Simulation summary

formula	symmetry	theory	result
Cu₃IrNi₁₂	#123	r²SCAN	states at the Fermi level per eV per atom of its element (Ni 3d) 0.83; states at the Fermi level per eV per atom of its element (Ir 5d) 0.76; states at the Fermi level per eV per atom of its element (Cu 3d) 0.21
InIr₃La₆	#11	r²SCAN	states at the Fermi level per eV per atom of its element (La 5d) 0.65; states at the Fermi level per eV per atom of its element (La 4f) 0.061; states at the Fermi level per eV per atom of its element (Ir 5d) 0.095; states at the Fermi level per eV per atom of its element (In 5s) 0.022; states at the Fermi level per eV per atom of its element (In 5p) 0.65
Pa2InSb3	P-4m2	r2SCAN+rVV10	states at the Fermi level per eV per atom of its element (Pa 6d) 0.17; states at the Fermi level per eV per atom of its element (Pa 5f) 1.11; states at the Fermi level per eV per atom of its element (In 5s) 0.019; states at the Fermi level per eV per atom of its element (In 5p) 0.16; states at the Fermi level per eV per atom of its element (Sb 5s) 0.006; states at the Fermi level per eV per atom of its element (Sb 5p) 0.064
TaTiSi₂As₂	#99	r²SCAN	states at the Fermi level per eV per atom of its element (Ti 3d) 0.61; states at the Fermi level per eV per atom of its element (Ta 5d) 0.44; states at the Fermi level per eV per atom of its element (Si 3p) 0.099; states at the Fermi level per eV per atom of its element (As 4s) 0.019; states at the Fermi level per eV per atom of its element (As 4p) 0.16
ZrAs₂Se	#99	r2SCAN+rVV10	states at the Fermi level per eV per atom of its element (Zr 4d) 0.20; states at the Fermi level per eV per atom of its element (As 4s) 0.036; states at the Fermi level per eV per atom of its element (As 4p) 0.16; states at the Fermi level per eV per atom of its element (Se 4p) 0.036
La₂Si₂I	#74	r2SCAN+rVV10	states at the Fermi level per eV per atom of its element (La 5d) 0.37; states at the Fermi level per eV per atom of its element (La 4f) 0.087; states at the Fermi level per eV per atom of its element (Si 3p) 0.13; states at the Fermi level per eV per atom of its element (I 5p) 0.024
La2ScHfP4	P2/m	r²SCAN	states at the Fermi level per eV per atom of its element (La 5d) 0.30; states at the Fermi level per eV per atom of its element (La 4f) 0.060; states at the Fermi level per eV per atom of its element (Sc 3d) 0.25; states at the Fermi level per eV per atom of its element (Hf 5d) 0.40; states at the Fermi level per eV per atom of its element (P 3p) 0.075
FeNi	I41/amd	r²SCAN	states at the Fermi level per eV per atom of its element (Fe 3d) 0.94; states at the Fermi level per eV per atom of its element (Ni 3d) 0.50
Ru₃Zr₂Y	#123	r²SCAN	states at the Fermi level per eV per atom of its element (Y 4d) 0.23; states at the Fermi level per eV per atom of its element (Zr 4d) 0.20; states at the Fermi level per eV per atom of its element (Ru 4d) 0.24
PtSc₆Ge₂Se₃	#12	r²SCAN	states at the Fermi level per eV per atom of its element (Sc 3d) 0.67; states at the Fermi level per eV per atom of its element (Pt 5d) 0.14; states at the Fermi level per eV per atom of its element (Ge 4s) 0.002; states at the Fermi level per eV per atom of its element (Ge 4p) 0.13; states at the Fermi level per eV per atom of its element (Se 4p) 0.049
GaZnLa₄N	#63	r²SCAN	states at the Fermi level per eV per atom of its element (La 5d) 0.22; states at the Fermi level per eV per atom of its element (La 4f) 0.038; states at the Fermi level per eV per atom of its element (Zn 3d) 0.003; states at the Fermi level per eV per atom of its element (Ga 4s) 0.011; states at the Fermi level per eV per atom of its element (Ga 4p) 0.40; states at the Fermi level per eV per atom of its element (N 2p) 0.013
ZnPt₃	#12	r²SCAN	states at the Fermi level per eV per atom of its element (Pt 5d) 0.95; states at the Fermi level per eV per atom of its element (Zn 3d) 0.009
GaCuHf	#194	r²SCAN	states at the Fermi level per eV per atom of its element (Hf 5d) 1.16; states at the Fermi level per eV per atom of its element (Cu 3d) 0.24; states at the Fermi level per eV per atom of its element (Ga 4s) 0.005; states at the Fermi level per eV per atom of its element (Ga 4p) 0.37
Rh₄HfCa₂As₃	#115	r²SCAN	states at the Fermi level per eV per atom of its element (Ca 3d) 0.24; states at the Fermi level per eV per atom of its element (Hf 5d) 0.61; states at the Fermi level per eV per atom of its element (Rh 4d) 0.35; states at the Fermi level per eV per atom of its element (As 4s) 0.028; states at the Fermi level per eV per atom of its element (As 4p) 0.27
Al₂ZnAu₄Sc	#166	r²SCAN	states at the Fermi level per eV per atom of its element (Sc 3d) 1.01; states at the Fermi level per eV per atom of its element (Au 5d) 0.085; states at the Fermi level per eV per atom of its element (Zn 3d) 0.007; states at the Fermi level per eV per atom of its element (Al 3p) 0.43
MoOI₂	#12	r2SCAN+U+rVV10	states at the Fermi level per eV per atom of its element (Mo 4d) 0.23; states at the Fermi level per eV per atom of its element (O 2p) 0.19; states at the Fermi level per eV per atom of its element (I 5p) 0.029